1. W3MoS8 [No. 187], (0001)-plane biaxial strain: +1.5%: PBE+D3(BJ) orientationally averaged effective hole mass (harmonic average) 0.618 m_0, total energy per atom referenced to zero strain 6.790 meV per atom, average in-plane normal stress (+ tensile, − compressive) 4.236 GPa
2. Pb2ZrTiO6 [P4mm]: PET-OMAD-S (machine-learned potential) volume 13.4 Å³ per atom
3. TaNbN2 [Pmmn]: DFT-PBEsol density of electronic states g(E) within roughly 0.4 eV on either side of the Fermi level 0.183 states/eV per atom, total energy with respect to the Pmma-ordered phase -0.463 meV per atom
4. Ta3CN2 [No. 187]: LAK (remark: doubtful: it includes the strain energy of another functional's geometry) total energy with respect to the P-3m1-ordered phase -16.26 meV per atom
5. MnAu [No. 221]: vdW-DF net magnetization 0.00 μB per atom
6. MgCdZn2O4 [No. 38], +0.75% axial strain in the [010] direction: DFT-PBE (remark: doubtful) total (electronic + ionic) dielectric constant 9.7
7. SnPbHf2O6 [No. 38]: DFT-PBEsol heat of formation -2.65 eV per atom
8. NbMo3N4 [P-6m2], P-6m2 order with 6% unlike pairs: DFT-r2SCAN density of electronic states g(E) within roughly 0.4 eV on either side of the Fermi level 0.424 states/eV per atom, total energy with respect to the P-3m1-ordered phase -0.515 meV per atom